Computed values

Task: estimate the PBEsol result for Zn at the symmetric (10-12)[1-210] tilt GB in Ru (hcp) (1.46 solute atoms per nm²) (remark: the same calculation in r2SCAN missed its lab check).
Answer: segregation energy at the most stable site, relative to the most stable site in bulk Ru (negative = bound) -0.59 eV